Simulation summary

Crystal, Symmetry, Case, Theory, Remark, Result, experiment
TiAl3, Cmmm, "neutral antisite Al on the Ti sublattice (AlTi), supercell size: 36 atoms, chemical potential limit: Ti-rich", r2SCAN, -, E_form 1.55 eV, -
AgGa4, Ccce, -, PBEsol, -, mean atomic volume 18.3 A^3/atom, -
c-Si, -, "(111)-oriented surface, 6.3 Å layer with hydrogen surface passivation", HSE06@PBE, -, computed smallest direct gap 2.741 eV, bulk Si (Fd-3m): smallest direct gap 3.5 eV (approximate value)
Cd3Se2Te, Cmc21, -, mBJ, -, computed max. energy gap near E_F 1.876 eV; computed E_gap (HOMO-LUMO) 1.876 eV, -
GeSb2Te4, R3m, -, SCAN, doubtful: it includes the strain energy of another functional's geometry, heat of formation -0.08 eV/atom, "GeSb2Te4 (layered tetradymite-like, R-3m): formation enthalpy -79.14 kJ/mol (298 K, silver-saturated, extrapolated from 455-505 K, EMF of galvanic cells)"
zinc blende AlP, -, -, CHGNet 0.3.0 (machine-learned potential), -, mean atomic volume 20.9 A^3/atom, -
WSeTe, Pm, -, PET-OMat-S+D3(BJ) (machine-learned potential), -, heat of formation -0.30 eV/atom, -
InAlN2, I-42d, "(110) surface, 8.3 Å film", rev-vdW-DF2, doubtful: it includes the strain energy of another functional's geometry, surface energy γ 2.01 J m-2, -
WMoSb2, P-6m2, -, PET-OMat-S (machine-learned potential), -, heat of formation 0.50 eV/atom, -
ordered In0.25Ga0.75Te0.5Se0.5, P3m1, -, PBE+D3(BJ), -, a 3.995 angstrom; cell length c 16.36 angstrom, -
YbH2, Pnma, "(110)-oriented surface, 5.9 Å thick film", PBEsol, 4f levels left out, computed electronic band gap 2.65 eV, -
RbF, -, "thin film exposing the (001) face, ~11 Å thick, outermost Rb replaced by K", LDA, -, nearest-neighbor distance averaged over all atoms 2.598 angstrom; separation of the outermost nuclei along the surface normal 7.977 angstrom; substituent–host nearest-neighbor distance in the film 2.550 angstrom, -
BiSbS2Te, -, two-dimensional structure, PBEsol, -, valence band maximum below the vacuum level 6.01 eV, -
W3Te2Se4, -, two-dimensional structure, PBEsol, -, average in-plane Young's modulus Y_2D 113.3 N/m, -
InGaAlAs3, Pmm2, "substitutional Sn impurity at the Al site (SnAl), 1/4 substitution", LDA, -, a 4.093 angstrom; b-axis length 12.41 angstrom; cell length c 5.803 angstrom; ⟨d⟩ from the doped site to its 4 NNs 2.624 angstrom; atomic volume change ΔΩ/Ω_0 3.136 %, -
AgAlSb4O12, P2/m, -, SevenNet-l3i5 (machine-learned potential), -, bulk modulus K 125 GPa, -